DFT results

Formula	Case	Method	Remark	Thermochemical reaction threshold ΔE(0 K) [eV]
gas-phase dissociative electron attachment e⁻ + IrCp(NCMe) → Ir(NCMe)⁻ (as loosely held pieces) + Cp	NCMe: acetonitrile	ωB97M-V//ωB97X-D3(BJ)	not checked against measurements	2.66
the gas-phase dissociative electron attachment e⁻ + FeH2(CO)2 → FeH2(CO)⁻ + CO	-	r2SCAN-D4//ωB97X-D3(BJ)	not checked against measurements	-0.06
the gas-phase dissociative electron attachment e⁻ + PdMe → Pd + CH3⁻	-	CCSD(T)//ωB97X-D3(BJ)	not checked against measurements	1.85
dissociation of an isolated Ga(O)H molecule into GaH and O⁻ upon capture of a free electron	-	B2GP-PLYP-D3(BJ)//ωB97X-D3(BJ)	not checked against measurements	3.07
the gas-phase ion-pair formation e⁻ + AlCl3(NH3) → AlCl3⁻ + NH3⁺ + e⁻	-	r2SCAN-D4//ωB97X-D3(BJ)	not checked against measurements	10.06
gas-phase dissociative ionization e⁻ + SiF4(thf) → SiF4 + THF⁺ + 2 e⁻	thf: tetrahydrofuran	ωB97M-V//ωB97X-D3(BJ)	not checked against measurements	9.50
gas-phase reaction e + CrF$_{3}$ → CrF$_{2}$ + F⁺ + 2e	-	B2GP-PLYP-D3(BJ)//ωB97X-D3(BJ)	not checked against measurements	21.91
electron-impact ion-pair formation from gas-phase FeF$_{3}$ giving FeF$_{2}$⁺ and F⁻	-	ωB97M-V//ωB97X-D3(BJ)	not checked against measurements	10.99